With r2SCAN, we obtain for ordered Zr0.75Ti0.25Ru (Pmmm) an interband ε2 (3 eV) of 23 and an interband ε2 (5 eV) of 16.
With r2SCAN, we obtain for TaW2Mo intermetallic (Immm) an interband ε2 (0.5 eV) of 35, an interband ε2 (0.75 eV) of 31, an interband ε2 (1 eV) of 34, an interband ε2 (1.25 eV) of 34, an interband ε2 (1.5 eV) of 31 and an interband ε2 (2 eV) of 23.
With r2SCAN, we obtain for the tantalum nickel silicide Ta3Ni4Si4 (Immm) an interband ε2 (3 eV) of 16 and an interband ε2 (5 eV) of 11.
With r2SCAN, we obtain for WNiP8 (P-31c) an interband ε2 (3 eV) of 18 and an interband ε2 (5 eV) of 17.